Computed values

tetragonal RbFeRhAs<sub>2</sub> (I-4m2) / DFT-r2SCAN / volume 22.6 A^3/atom
orthorhombic zinc tin nitride (Pna2<sub>1</sub>) / DFT-r2SCAN / bulk modulus B<sub>0</sub> 151 GPa
orthorhombic NbPt (Pmma) / DFT-r2SCAN / niobium 4d occupation number per atom 4.2 / Nb 4d-band center vs. E<sub>F</sub> (occupied states) -2.61 eV / platinum 5d occupation number per atom 8.8 / Pt 5d-band center vs. E<sub>F</sub> (occupied states) -4.18 eV
orthorhombic Nb<sub>12</sub>NiIn<sub>3</sub> (Pmmm) / DFT-r2SCAN / nearest-neighbour Nb–Nb distance 2.44 angstrom / first-neighbor distance r(Nb–Ni) 2.83 angstrom / first-neighbor distance r(Nb–In) 2.91 angstrom
La3Sc2Ga4 (C2/m) / DFT-r2SCAN / perceptual lightness L* 78 / a* coordinate in CIELAB color space -1 / b* value 3 / chroma (C*<sub>ab</sub>) 3
tetragonal Ni<sub>2</sub>ZnGa (P4/mmm) / DFT-r2SCAN / unsigned quadrupole coupling constant (QCC) of Zn 3.49 MHz / maximum zinc nuclear quadrupole resonance (NQR) frequency 1.05 MHz / gallium electric field gradient (V<sub>zz</sub>) 1.08 ×10²¹ V/m² / asymmetry parameter of the electric field gradient at Ga 0.00 / unsigned quadrupole coupling constant (QCC) of Ga 4.48 MHz / maximum gallium nuclear quadrupole resonance (NQR) frequency 2.24 MHz
Ni5As (C2/m) / DFT-r2SCAN / nickel 3d occupation number per atom 8.9 / Ni 3d-band center vs. E<sub>F</sub> (occupied states) -2.02 eV / arsenic 4s occupation number per atom 1.6 / As 4s-band center vs. E<sub>F</sub> (occupied states) -12.97 eV / arsenic 4p occupation number per atom 3.7 / As 4p-band center vs. E<sub>F</sub> (occupied states) -5.88 eV
Sr3ThTe7 (Imm2) / r²SCAN+rVV10 / heat of formation -1.45 eV atom⁻¹